DFT results

monoclinic IrRhP₂S₂ (P2₁) by MACE-MPA-0 (machine-learned potential) → shear modulus (Hill average) 103.1 GPa, Young's modulus (Hill average) 257.9 GPa, highest zone-centre vibration of the computed cell 410.7 cm⁻¹, energy of mixing from IrPS and RhPS in the P213 structure 1.125 meV/atom, Poisson's ratio (Hill average) 0.250, longitudinal speed of sound in a polycrystal 6.453 km/s
hexagonal Y₃IrZn₂Al₃ (P-62m) by PET-OMat-S (machine-learned potential) → shear modulus (Hill average) 39.13 GPa, Young's modulus (Hill average) 101.1 GPa, elastic constant C11 122.2 GPa, elastic constant C12 44.90 GPa, elastic constant C13 70.60 GPa, elastic constant C33 115.7 GPa